First-principles data

r²SCAN+rVV10 gives Ni5In2 (space group Cccm, orthorhombic) (under biaxial strain of -1.5% in the (001) plane) a calculated band-gap energy of 0.00 eV.
r2SCAN meta-GGA gives Pt2Cu3Au3 (space group P2/m, monoclinic) (P2/m configuration, 53% heteroatomic pairs) a reflectance at 589 nm of 66.71 %, a refractive index at 589 nm of 1.768, an imaginary refractive index (589 nm) of 3.685 and an imaginary refractive index (193 nm) of 1.537.
PET-MAD-S 1.6 (machine-learned potential) gives YGa3 (space group Pm-3m, cubic) (under biaxial strain of -2% in the (001) plane) a mean atomic volume of 18.7 Å3/atom.
SOGGA gives Ca2MgHgAs4 (space group I-4m2, tetragonal) a D(E) averaged from about 0.2 eV below to about 0.2 eV above EF of 0.201 states/eV per atom.
r²SCAN0 predicts that CuAgCdGeSe2Te2 (space group P1) (+2% uniaxial strain along [010], other dimensions held) has a calculated band-gap energy of 1.37 eV.
PET-OMAD-S (machine-learned potential) predicts that Mo6Ni7 (space group R-3m, rhombohedral) (+3% [1-100] uniaxial strain) has a mean atomic volume of 12.6 Å3/atom.
DFT-LDA gives Ni2In (space group Cmcm) (+3% uniaxial strain along [100]) a D(E) averaged from about 0.2 eV below to about 0.2 eV above EF of 0.714 states/eV per atom.
HSE06+D3(BJ) gives Nb4TeS7 (space group P3m1) (+3.38% shear strain between [11-20] and [0001]) a D(E) averaged from about 0.4 eV below to about 0.4 eV above EF of 0.411 states/eV per atom.
GGA-PBEsol predicts that BaSrZr2As4O16 (space group C2/m, monoclinic) ([010], [001] shear strain component = +3.6%) has a calculated direct band gap of 3.476 eV.
HSE06 hybrid DFT predicts that LaZn3Al (space group I4mm) (+1.6% uniaxial strain along [110]) has a calculated band-gap energy of 0.00 eV.
AM05 predicts that NaHgN3O6 (space group R3, rhombohedral) has an electron band mass of 0.36 mₑ.
LAK gives Ga3Se2 (space group R-3m) a D(E) averaged from about 0.2 eV below to about 0.2 eV above EF of 0.239 states/eV per atom.
GFN1-xTB (tight binding) gives Sn3Ge2 (space group Imm2, orthorhombic) (-0.5% [001] uniaxial strain) a mean atomic volume of 28.8 Å3/atom.
DD-r²SCANH predicts that KFeF6 (space group R-3, rhombohedral) has a calculated band-gap energy of 5.04 eV.
PBEsol+U predicts that ZnHgSe2 (space group P-4m2) has a calculated band-gap energy of 0.00 eV.
GGA-PBEsol gives Sr4Te3 (space group R-3m) (-1.6% uniaxial strain along [1-100]) a total energy per atom referenced to zero strain of 1.124 meV per atom and a tension-positive uniaxial stress of -0.565 GPa.